transition-state theory on r2SCAN+rVV10 gives HfCl4 adsorbed on a full inhibitor layer of pivalic acid (bound by tBuCOOH + OH* → C5H9O2* + H2O; 2.8 per nm²) on a-SiO₂ with an OH site density of 4.1 sites/nm² (1.45 nm² cell, gas at 10 Pa) (remark: not checked against measurements; one patch of a glass that a learned potential made; the slab has a lower form; with estimated vibrations) a log10 θ_mol,eq (fractional, non-reactive) at 250 °C of -3.1.
transition-state theory on optB88-vdW//r2SCAN+rVV10 gives HfI4 adsorbed on a full inhibitor layer of pyridine (bound by pyridine → C5H4N* + ½ H2; 4.7 per nm²) on clean (110) facet of W (1.48 nm² cell, gas at 10 Pa) (remark: not checked against measurements; with estimated vibrations) a log10 θ_mol,eq (fractional, non-reactive) at 250 °C of -9.0.
transition-state theory on r2SCAN+rVV10 predicts that bis(ethylcyclopentadienyl)ruthenium adsorbed on a full inhibitor layer of aniline (bound by aniline + OH* → C6H6N* + H2O; 4.5 per nm²), less one molecule per cell, on a-Al₂O₃ with an OH site density of 7.2 sites/nm² (1.11 nm² cell, gas at 10 Pa) (remark: not checked against measurements; crowded by its periodic images; one patch of a glass that a learned potential made; the slab has a lower form; with estimated vibrations) has a log10 θ_mol,eq (fractional, non-reactive) at 250 °C of -8.1.
transition-state theory on rev-vdW-DF2//r2SCAN+rVV10 predicts that RuO4 adsorbed on Cu₂O(100) with 5.6×10¹⁴ cm⁻² bridging OH (copper native oxide model) (1.43 nm² cell, gas at 10 Pa) (remark: not checked against measurements; an electron probably moves on adsorption; its electronic state is in doubt) has a log10 θ_mol,eq (fractional, non-reactive) at 250 °C of 0.0.
transition-state theory on r2SCAN+rVV10 predicts that tetrakis(dimethylamido)hafnium adsorbed on a full inhibitor layer of hexafluoroacetylacetone (enol) (bound by Hhfac + NH2* → C5HO2F6* + NH3; 1.7 per nm²), less one molecule per cell, on amorphous Si₃N₄ film surface with NH₂ and NH site densities of 4.3 and 4.3 nm⁻², respectively (1.16 nm² cell, gas at 10 Pa) (remark: not checked against measurements; one patch of a glass that a learned potential made; the slab has a lower form; with estimated vibrations) has a log10 θ_mol,eq (fractional, non-reactive) at 250 °C of -6.1.
transition-state theory on ωB97M-V//r2SCAN+rVV10 predicts that tricarbonyl(trimethylenemethane)ruthenium adsorbed on a full inhibitor layer of trimethoxy(propyl)silane (bound by Si(nPr)(OMe)3 + H* → SiC5H13O2* + CH4O; 2.0 per nm²) on a-TiO₂ with an OH site density of 4.1 sites/nm² (1.46 nm² cell, gas at 10 Pa) (remark: not checked against measurements; one patch of a glass that a learned potential made; with estimated vibrations) has a log10 θ_mol,eq (fractional, non-reactive) at 250 °C of -7.5.
transition-state theory on HSE06-D3(BJ)//r2SCAN+rVV10 gives tetrakis(dimethylamido)hafnium adsorbed on a full inhibitor layer of butylphosphonic acid (bound by BuPO3H2 + OH* → PC4H10O3* + H2O; 4.5 per nm²), less one molecule per cell, on monoclinic ZrO₂(-111), hydroxylated (4.5 bridging OH per nm²) (1.33 nm² cell, gas at 10 Pa) (remark: not checked against measurements; the reference layer relaxed to a lower form; with estimated vibrations) a log10 θ_mol,eq (fractional, non-reactive) at 250 °C of -7.4.
transition-state theory on r2SCAN+rVV10 gives MoOF4 adsorbed on a full inhibitor layer of acetic acid (bound by AcOH → C2H3O2* + ½ H2; 5.6 per nm²), less one molecule per cell, on bare TiN(100) (1.78 nm² cell, gas at 10 Pa) (remark: not checked against measurements; with estimated vibrations) a log10 θ_mol,eq (fractional, non-reactive) at 400 °C of 0.0.
transition-state theory on ωB97M-V//r2SCAN+rVV10 predicts that HfI4 adsorbed on a full inhibitor layer of acetic acid (bound by AcOH + OH* → C2H3O2* + H2O; 6.7 per nm²), less one molecule per cell, on amorphous HfO2 with 6.7 OH per nm² (1.19 nm² cell, gas at 10 Pa) (remark: not checked against measurements; one patch of a glass that a learned potential made; with estimated vibrations) has a log10 θ_mol,eq (fractional, non-reactive) at 250 °C of 0.0.
transition-state theory on optB88-vdW//r2SCAN+rVV10 predicts that dichlorobis(cyclopentadienyl)hafnium adsorbed on a full inhibitor layer of aniline (bound by aniline → C6H6N* + ½ H2; 5.4 per nm²) on clean (111) facet of Cu (1.48 nm² cell, gas at 10 Pa) (remark: not checked against measurements; with estimated vibrations) has a log10 θ_mol,eq (fractional, non-reactive) at 250 °C of -8.8.
transition-state theory on optB88-vdW//r2SCAN+rVV10 predicts that tetrakis(dimethylamido)hafnium adsorbed on a full inhibitor layer of isopropanol (bound by iPrOH → C3H7O* + ½ H2; 3.8 per nm²) on clean (0001) facet of Ru (1.57 nm² cell, gas at 10 Pa) (remark: not checked against measurements; with estimated vibrations) has a log10 θ_mol,eq (fractional, non-reactive) at 250 °C of -8.6.
transition-state theory on r2SCAN+rVV10 predicts that MoO2Cl2 adsorbed on a full inhibitor layer of butylphosphonic acid (bound by BuPO3H2 → PC4H10O3* + ½ H2; 5.9 per nm²) on clean (110) facet of Mo (1.54 nm² cell, gas at 10 Pa) (remark: not checked against measurements; the adsorbed precursor is ionized, so this holds only at about one per cell; with estimated vibrations) has a log10 θ_mol,eq (fractional, non-reactive) at 400 °C of -7.7.